First-principles data

TaH2Cp2 adsorbed on N-terminated ε-TaN(10-11); rev-vdW-DF2 (remark: an adsorbate's ring lies on the surface, and has nearly left its metal); net charge of the adsorbed species by Bader analysis: -0.72 e; change in work function due to adsorption of one adsorbate per 1.96 nm²: -0.63 eV; highest harmonic wavenumber of the adsorbate: 3163 cm⁻¹
the reaction Ru(CH3)Cl(CO)3* → RuCl(CO)3* + CH3* on Al/Ru-terminated RuAl(110); harmonic transition-state theory on rev-vdW-DF2 (remark: this method missed its lab check on barriers); decadic logarithm of the forward rate coefficient in s⁻¹ at 200 °C: 2.1; decadic logarithm of the forward rate coefficient in s⁻¹ at 300 °C: 4.1; decadic logarithm of the forward rate coefficient in s⁻¹ at 400 °C: 5.4; log10 of the site-normalized backward rate constant in s⁻¹ at unit coverages, 300 °C: 2.8